compound & case & theory & remark & result \\
\hline
wet chemical oxidation of the Si-Si bond in silicon (cluster model SiH$_{2}$(SiH$_{3}$)-SiH$_{3}$) by aqueous HO$_{2}$⁻ & 2 more waters included explicitly, 1 mol dm⁻³ etchant, oxidation proceeds stepwise & r²SCAN-D4/SMD//B3LYP-D4 & this method missed its lab check; the vibrations don't confirm a saddle & activation free energy from the separated reactants to the first transition state (Si–O bond formation) at 25 °C 32.4 kJ mol⁻¹ \\
Si(OH)$_{3}$-OH(aq) hydrolysis via Si–O scission & pure water, 6 explicit water molecules added, via the associative pathway & ωB97M-V/SMD//B3LYP-D4 & this method missed its lab check; in ωB97M-V/SMD it lies below a neighboring minimum, so is no barrier from that side & Gibbs free energy of the first transition state (Si-O bond formation and H transfer) relative to the separated reactants at 25 °C 71.5 kJ mol⁻¹ \\